Calculated properties

| Crystal | Space group | Case | Functional | Result |
|---|---|---|---|---|
| ScSeF | P4/nmm | - | r2SCAN | lowest ω_opt(Γ) (< 0 if imaginary) 121.8 cm⁻¹; directionally averaged lattice thermal conductivity κL at 300 K 3.636 W/(m K); lattice thermal conductivity perpendicular to the c axis at 300 K 4.513 W/(m K); κL,c(300 K) 1.881 W/(m K); orientation-averaged phonon thermal conductivity at 300 K for isotopically pure material 3.664 W/(m K) |
| Be5STe4 | R3m, #160 | biaxial ε∥ = +2%, (10-10) plane | SevenNet-l3i5 (machine-learned potential) | lowest ω_opt(Γ) (< 0 if imaginary) 41.11 cm⁻¹ |
| Ga2AlNP2 | Imm2, #44 | at a pressure of 4 GPa | PBEsol | lowest ω_opt(Γ) (< 0 if imaginary) 85.41 cm⁻¹; directionally averaged lattice thermal conductivity κL at 300 K 32.69 W/(m K); orientation-averaged phonon thermal conductivity at 300 K for isotopically pure material 33.51 W/(m K) |
| Pb2Ge3 | Imma, #74 | - | PET-OMAD-S (machine-learned potential) | lowest ω_opt(Γ) (< 0 if imaginary) 13.86 cm⁻¹ |
| ZrGeO4 | I41/a, #88 | biaxial ε∥ = -1.5%, (001) plane | HSE06 | lowest ω_opt(Γ) (< 0 if imaginary) 169.0 cm⁻¹ |
| Sc2GeSe | R-3m, #166 | - | SevenNet-l3i5 (machine-learned potential) | lowest ω_opt(Γ) (< 0 if imaginary) 108.3 cm⁻¹ |
| Ag5Sn | R32, #155 | biaxial ε∥ = +3.6%, (10-10) plane | PBEsol | lowest ω_opt(Γ) (< 0 if imaginary) 47.89 cm⁻¹ |
| Mg4SnTe5 | Immm, #71 | - | PET-OMAD-S (machine-learned potential) | lowest ω_opt(Γ) (< 0 if imaginary) 48.84 cm⁻¹ |
| GeSi5 | P3m1 | at 1.5 GPa | PBEsol | lowest ω_opt(Γ) (< 0 if imaginary) 82.41 cm⁻¹; directionally averaged lattice thermal conductivity κL at 300 K 59.99 W/(m K); lattice thermal conductivity perpendicular to the c axis at 300 K 66.53 W/(m K); orientation-averaged phonon thermal conductivity at 300 K for isotopically pure material 66.51 W/(m K) |
| BaSiS3 | C2/m, #12 | - | PBEsol | lowest ω_opt(Γ) (< 0 if imaginary) 56.10 cm⁻¹; mean high-frequency relative permittivity 5.320; n_avg (long-wavelength limit, mean over directions) 2.307 |
| Mg4Te3O | P-43m, #215 | - | PBEsol | lowest ω_opt(Γ) (< 0 if imaginary) 46.97 cm⁻¹ |
| Pt3CuAl2 | P3m1, #156 | - | HSE06 | lowest ω_opt(Γ) (< 0 if imaginary) 33.13 cm⁻¹ |